First-principles data

the reaction chd* → cyclo[CH2CHCHCHCHCH]* + H* on Ru(0001) precovered with 11.8 F per nm² (1.02 nm² cell, chd: 1,3-cyclohexadiene) was studied in harmonic transition-state theory on r2SCAN+rVV10//rev-vdW-DF2 (remark: the same calculation in rev-vdW-DF2 missed its lab check on clean surfaces' barriers; the barrier may be too low, as DFT didn't follow the whole path; any barrier to entering the layer is left out; may be too fast, as any rise to the separated fragments isn't counted), where its log10 of the reaction probability per collision from the gas (300 °C, if the layer doesn't block it) equals 0.0.
Within harmonic transition-state theory on RPBE//rev-vdW-DF2, SiH2I2* ⟶ SiH2I* + I* on a 8.9 nm⁻² Cl-precovered, Si-terminated IrSi(011) surface (b < a < c) (A = 1.57 nm²) (remark: any barrier to entering the layer is left out; DFT didn't follow the whole path) is found to have a log10 of the reaction probability per collision from the gas (300 °C, if the layer doesn't block it) of -26.8.